{"compound": "cyclo[CH2CH2CH2CH2CH2CH2CH2CH2] adsorbed on Al/Cu-terminated θ-CuAl2(101)", "method": "optB88-vdW//rev-vdW-DF2", "remark": "the same calculation in rev-vdW-DF2 missed its lab check on binding energies", "Gibbs free energy change on adsorption (harmonic) at 200 °C and 10 Pa [eV]": 0.58, "Gibbs free energy change on adsorption (harmonic) at 300 °C and 10 Pa [eV]": 0.83, "Gibbs free energy change on adsorption (harmonic) at 400 °C and 10 Pa [eV]": 1.07}
{"compound": "Ir(C2H4)2Cp adsorbed on Ir(211)", "method": "rev-vdW-DF2", "remark": "this method missed its lab check on binding energies; an adsorbate's ring lies on the surface, and has nearly left its metal; some starts fell apart, so it may be short-lived", "Gibbs free energy change on adsorption (harmonic) at 200 °C and 10 Pa [eV]": -3.59, "Gibbs free energy change on adsorption (harmonic) at 300 °C and 10 Pa [eV]": -3.29, "Gibbs free energy change on adsorption (harmonic) at 400 °C and 10 Pa [eV]": -2.99}
{"compound": "CH3NCH2/Mo5Si3(110) (Si-terminated)", "method": "RPBE//rev-vdW-DF2", "remark": "the same calculation in rev-vdW-DF2 missed its lab check on binding energies", "Gibbs free energy change on adsorption (harmonic) at 200 °C and 10 Pa [eV]": 0.25, "Gibbs free energy change on adsorption (harmonic) at 300 °C and 10 Pa [eV]": 0.54, "Gibbs free energy change on adsorption (harmonic) at 400 °C and 10 Pa [eV]": 0.83}
{"compound": "AlBr2Cl adsorbed on Al-terminated D023-ZrAl3(110)", "method": "rev-vdW-DF2", "remark": "this method missed its lab check on binding energies", "Gibbs free energy change on adsorption (harmonic) at 200 °C and 10 Pa [eV]": -0.99, "Gibbs free energy change on adsorption (harmonic) at 300 °C and 10 Pa [eV]": -0.73, "Gibbs free energy change on adsorption (harmonic) at 400 °C and 10 Pa [eV]": -0.47}
{"compound": "AlCl3 on Ni(111)", "method": "optB88-vdW//rev-vdW-DF2", "remark": "the same calculation in rev-vdW-DF2 missed its lab check on binding energies; some starts fell apart, so it may be short-lived", "Gibbs free energy change on adsorption (harmonic) at 200 °C and 10 Pa [eV]": -0.63, "Gibbs free energy change on adsorption (harmonic) at 300 °C and 10 Pa [eV]": -0.38, "Gibbs free energy change on adsorption (harmonic) at 400 °C and 10 Pa [eV]": -0.15}
{"compound": "atomic F adsorbed on Hf/N-terminated HfN(100)", "method": "r²SCAN+rVV10//rev-vdW-DF2", "remark": "the same calculation in rev-vdW-DF2 missed its lab check on binding energies", "Gibbs free energy change on adsorption (harmonic) at 200 °C and 10 Pa [eV]": -5.39, "Gibbs free energy change on adsorption (harmonic) at 300 °C and 10 Pa [eV]": -5.18, "Gibbs free energy change on adsorption (harmonic) at 400 °C and 10 Pa [eV]": -4.98}
{"compound": "CH3CH2CH3 adsorbed on Al/Cu-terminated η2-CuAl(001) (axes b < c < a)", "method": "rev-vdW-DF2", "remark": "this method missed its lab check on binding energies", "Gibbs free energy change on adsorption (harmonic) at 200 °C and 10 Pa [eV]": 0.75, "Gibbs free energy change on adsorption (harmonic) at 300 °C and 10 Pa [eV]": 0.96, "Gibbs free energy change on adsorption (harmonic) at 400 °C and 10 Pa [eV]": 1.17}
{"compound": "CH3F* on Co/Si-terminated CoSi2(110)", "method": "r²SCAN+rVV10//rev-vdW-DF2", "remark": "the same calculation in rev-vdW-DF2 missed its lab check on binding energies", "Gibbs free energy change on adsorption (harmonic) at 200 °C and 10 Pa [eV]": 0.65, "Gibbs free energy change on adsorption (harmonic) at 300 °C and 10 Pa [eV]": 0.84, "Gibbs free energy change on adsorption (harmonic) at 400 °C and 10 Pa [eV]": 1.04}